formula & symmetry & system & theory & mean IS (vs. metallic Ir) [mm/s] \\
\hline
orthorhombic Ir2AlBa5O11 & Pnma & Mössbauer signal from 193Ir nuclei & DFT-r2SCAN & -0.42 \\
rhombohedral SnIr8La3 & R3m & Mössbauer signal from 193Ir nuclei & DFT-r2SCAN & 0.83 \\
orthorhombic In9Ir3Ca2 & Cmcm & Mössbauer signal from 193Ir nuclei & DFT-r2SCAN & -0.85 \\
tetragonal Ir2TbSi2 & P4/nmm & Mössbauer signal from 193Ir nuclei & DFT-r2SCAN & 0.72 \\
orthorhombic Ir3NiY4 & Pmmm & Mössbauer signal from 193Ir nuclei & DFT-r2SCAN & 1.58 \\
rhombohedral Ir3Fe3Si2 & R3m & Mössbauer signal from 193Ir nuclei & DFT-r2SCAN & -0.33 \\
tetragonal Ir3NbLa2Ge4 & P-4m2 & Mössbauer signal from 193Ir nuclei & DFT-r2SCAN & 0.40 \\
rhombohedral Ir8YLa3 & R3m & Mössbauer signal from 193Ir nuclei & DFT-r2SCAN & 1.05 \\
tetragonal Sn4ZnIr3Sr2 & P-4m2 & Mössbauer signal from 193Ir nuclei & DFT-r2SCAN & 0.10 \\
ScTiIr & P-62m & 193Ir Mössbauer spectrum & DFT-r2SCAN & 2.59 \\
tetragonal SnIr4Y5 & P4/mmm & Mössbauer signal from 193Ir nuclei & DFT-r2SCAN & 1.40 \\
orthorhombic Ir4Rh3Ni4 & Immm & Mössbauer signal from 193Ir nuclei & DFT-r2SCAN & 0.72 \\
tetragonal Ir5TaSc2B2 & P4/mbm & Mössbauer signal from 193Ir nuclei & DFT-r2SCAN & 0.49 \\
tetragonal Ga2Ir2Sr & P4/nmm & Mössbauer signal from 193Ir nuclei & DFT-r2SCAN & 0.46 \\
cubic Al16Ir7Mg6 & Fm-3m & Mössbauer signal from 193Ir nuclei & DFT-r2SCAN & 0.91 \\
orthorhombic CuIr2Y3 & Pnma & Mössbauer signal from 193Ir nuclei & DFT-r2SCAN & 2.20 \\
monoclinic BiIr2Zr2As & Pm & Mössbauer signal from 193Ir nuclei & DFT-r2SCAN & 0.28 \\
Ca2FeIr3Ga4 & P-4m2 & 193Ir Mössbauer spectrum & DFT-r2SCAN & 0.88 \\
orthorhombic Ir3Ni3Ti2 & Pmmm & Mössbauer signal from 193Ir nuclei & DFT-r2SCAN & 1.08 \\
Y2Ir3ZnSi4 & P-4m2 & 193Ir Mössbauer spectrum & DFT-r2SCAN & 0.95 \\
Sc2Ir5Sb & Pbam & 193Ir Mössbauer spectrum & DFT-r2SCAN & 0.08 \\
monoclinic Ir5NiV6 & P2/m & Mössbauer signal from 193Ir nuclei & DFT-r2SCAN & 1.47 \\
Zr2Ir4GaSi3 & P-4m2 & 193Ir Mössbauer spectrum & DFT-r2SCAN & 0.60 \\
monoclinic Ir4Rh3Co & C2/m & Mössbauer signal from 193Ir nuclei & DFT-r2SCAN & 0.51 \\
tetragonal Ir8Fe & I4/mmm & Mössbauer signal from 193Ir nuclei & DFT-r2SCAN & 0.17 \\
Sc2ZrIr9 & P4/mmm & 193Ir Mössbauer spectrum & DFT-r2SCAN & 0.65 \\
tetragonal Ir5WTi4 & P4/mmm & Mössbauer signal from 193Ir nuclei & DFT-r2SCAN & 1.20 \\
tetragonal Sn4Ir3RhSr2 & P-4m2 & Mössbauer signal from 193Ir nuclei & DFT-r2SCAN & 0.05 \\
LaYIr2Ga4 & Amm2 & 193Ir Mössbauer spectrum & DFT-r2SCAN & 0.67 \\
orthorhombic Ir3TaMg2 & Cmmm & Mössbauer signal from 193Ir nuclei & DFT-r2SCAN & 0.30 \\
orthorhombic GaIr5 & Cmmm & Mössbauer signal from 193Ir nuclei & DFT-r2SCAN & -0.14 \\
tetragonal PtIr4Rh5 & P4/mmm & Mössbauer signal from 193Ir nuclei & DFT-r2SCAN & 0.48 \\